Computed values

r2SCAN+rVV10 gives amorphous In68Ga32 oxide (remark: a learned potential made the glass) a harmonic cV at 500 K of 0.453 J/g·K and a harmonic cV at 600 K of 0.467 J/g·K. r2SCAN+rVV10 predicts that non-crystalline In₂O₃–SnO₂–ZnO–WO₃ (25.8 mol% In₂O₃, 28.9 mol% SnO₂, 27.7 mol% ZnO, 17.6 mol% WO₃) (remark: a learned potential made the glass) has a harmonic cV at 100 K of 0.168 J/g·K, a harmonic cV at 150 K of 0.241 J/g·K, a harmonic cV at 200 K of 0.297 J/g·K, a harmonic cV at 250 K of 0.338 J/g·K, a harmonic cV at 300 K of 0.368 J/g·K and a harmonic cV at 400 K of 0.407 J/g·K. r²SCAN gives a-Co₅₀Fe₂₁Ta₁₇Nb₁₂ (remark: a learned potential made the glass) a harmonic cV at 100 K of 0.181 J/g·K, a harmonic cV at 150 K of 0.233 J/g·K, a harmonic cV at 200 K of 0.258 J/g·K, a harmonic cV at 250 K of 0.272 J/g·K, a harmonic cV at 300 K of 0.280 J/g·K and a harmonic cV at 400 K of 0.288 J/g·K. r2SCAN+rVV10 gives non-crystalline Te₅₂S₂₈Ge₂₀ (remark: a learned potential made the glass) a harmonic cV at 500 K of 0.271 J/g·K and a harmonic cV at 600 K of 0.273 J/g·K. r²SCAN gives amorphous Ni61Al25Nb9Ta5 (remark: a learned potential made the glass; some cells are partly ordered) a harmonic cV at 100 K of 0.217 J/g·K, a harmonic cV at 150 K of 0.296 J/g·K, a harmonic cV at 200 K of 0.339 J/g·K, a harmonic cV at 250 K of 0.363 J/g·K, a harmonic cV at 300 K of 0.378 J/g·K and a harmonic cV at 400 K of 0.394 J/g·K. r2SCAN+rVV10 predicts that non-crystalline Si₀.₆₉Y₀.₃₁O₁.₃₄N₀.₃₄ (remark: a learned potential made the glass) has a harmonic cV at 100 K of 0.214 J/g·K, a harmonic cV at 150 K of 0.335 J/g·K, a harmonic cV at 200 K of 0.435 J/g·K, a harmonic cV at 250 K of 0.517 J/g·K, a harmonic cV at 300 K of 0.583 J/g·K and a harmonic cV at 400 K of 0.681 J/g·K. r2SCAN+rVV10 predicts that non-crystalline Ta₂O₅–HfO₂ (50.4 mol% Ta₂O₅, 49.6 mol% HfO₂) (remark: a learned potential made the glass) has a harmonic cV at 500 K of 0.337 J/g·K and a harmonic cV at 600 K of 0.349 J/g·K. r²SCAN predicts that a-Fe₇₄P₁₈B₈ (remark: a learned potential made the glass) has a harmonic cV at 100 K of 0.245 J/g·K, a harmonic cV at 150 K of 0.345 J/g·K, a harmonic cV at 200 K of 0.404 J/g·K, a harmonic cV at 250 K of 0.439 J/g·K, a harmonic cV at 300 K of 0.461 J/g·K and a harmonic cV at 400 K of 0.485 J/g·K.